Calculated properties

[HSE06 on r2SCAN geometries] cubic As1 Ga1 [F-43m], Sn on Ga's site at the Ga core of the 90° Shockley partial, Burgers vector 1/6⟨112⟩, line along ⟨110⟩, glide plane (111), core structure: glide set, with the double-period reconstruction, one defect per 16.0 Å of line (remark: not checked against measurements): equilibrium charge state q at the dislocation core for EF = E_VBM + Eg/2 = 1 e, equilibrium charge state q in the bulk for EF = E_VBM + Eg/2 = 1 e
[HSE06 on r2SCAN geometries] cubic Si [Fd-3m], interstitial Si at the perfect 60° dislocation, Burgers vector 1/2⟨110⟩, line along ⟨110⟩, glide plane (111), core structure: glide set, with a 5/7 ring and its core atoms paired along the line, one defect per 15.4 Å of line (remark: not checked against measurements): equilibrium charge state q at the dislocation core for EF = E_VBM + Eg/2 = 0.00 e, equilibrium charge state q in the bulk for EF = E_VBM + Eg/2 = 2 e, charge transition level ε(+2/+1) in the bulk, relative to the VBM = 0.70 eV, charge transition level ε(+1/0) in the bulk, relative to the VBM = 0.76 eV, charge transition level ε(0/-1) in the bulk, relative to the VBM = 0.96 eV
[HSE06 on r2SCAN geometries] cubic In1 P1 [F-43m], In vacancy at the P core of the 30° Shockley partial, Burgers vector 1/6⟨112⟩, line along ⟨110⟩, glide plane (111), core structure: glide set, with its core atoms paired along the line, one defect per 16.7 Å of line (remark: not checked against measurements; a neighbour fills the vacancy at the core or in the bulk): equilibrium charge state q at the dislocation core for EF = E_VBM + Eg/2 = 1 e, equilibrium charge state q in the bulk for EF = E_VBM + Eg/2 = 1 e, charge transition level ε(+3/+1) in the bulk, relative to the VBM = 0.39 eV, charge transition level ε(+1/-3) in the bulk, relative to the VBM = 1.08 eV